Computed values

formula, space group, system, method, remark, result
CaYAuGe, "F-43m, No. 216", "point defect Si_Ge, substitution level 1/8", optB88-vdW, -, density of states within about 0.4 eV of the Fermi level 0.351 states/eV per atom
WCo(11-20) surface, "R-3m, No. 166", 8.0 Å slab, HSE06 hybrid DFT, -, work function 4.1 eV
Na4Ta3NbSe6Te2, "Cm, No. 8", -, DFT (PBEsol), doubtful, electron effective mass 0.48 electron masses
Cu2ZnSnS4, I-42m, "Cd substituting for Cu, 1 in 10", rev-vdW-DF2, -, calculated gap between filled and empty levels 0.000 eV